r2SCAN + spin-orbit coupling predicts that holes in LiHgPO4 (space group P-421m) has a thermoelectric power (TEP) at 900 K with doping of 1e+18 per cubic centimetre of 816 μV K⁻¹, a thermoelectric power (TEP) at 900 K with doping of 1e+19 per cubic centimetre of 617 μV K⁻¹, a thermoelectric power (TEP) at 900 K with doping of 1e+20 per cubic centimetre of 419 μV K⁻¹ and a thermoelectric power (TEP) at 900 K with doping of 1e+21 per cubic centimetre of 220 μV K⁻¹.
HSE06 + spin-orbit coupling predicts that n-type carriers in BaGe₂S₅ (space group Fd3̄m) has a thermoelectric power (TEP) at room temperature with doping of 1e+18 per cubic centimetre of -609 μV K⁻¹, a thermoelectric power (TEP) at room temperature with doping of 1e+19 per cubic centimetre of -411 μV K⁻¹, a thermoelectric power (TEP) at room temperature with doping of 1e+20 per cubic centimetre of -215 μV K⁻¹ and a thermoelectric power (TEP) at room temperature with doping of 1e+21 per cubic centimetre of -47 μV K⁻¹.
r²SCAN predicts that BaB4S7 (space group Pmn21) (remark: signs depend on the cell's orientation) has a piezoelectric charge constant (d15) of 0.2 pC/N, a piezoelectric charge constant (d24) of 1.0 pC/N, a piezoelectric charge constant (d31) of -1.2 pC/N, a piezoelectric charge constant (d32) of -1.0 pC/N and a piezoelectric charge constant (d33) of 2.3 pC/N.
r²SCAN gives YRhTeO6 (space group P-31c) (remark: without LO-TO splitting) a highest Γ-point phonon frequency of 716 cm-1.